[transition-state theory on RPBE with r2SCAN+rVV10's prefactor] individual Pd adatom at the Cu(111) B-step with triangular microfacets (remark: the same calculation in r2SCAN+rVV10 missed its lab check on barriers): edge-diffusion jump rate per path along the base of the step at 25 °C = 2.8e+06 s⁻¹, edge-diffusion jump rate per path along the base of the step at 100 °C = 4.2e+07 s⁻¹, edge-diffusion jump rate per path along the base of the step at 250 °C = 9.2e+08 s⁻¹, edge-diffusion jump rate per path along the base of the step at 400 °C = 5.1e+09 s⁻¹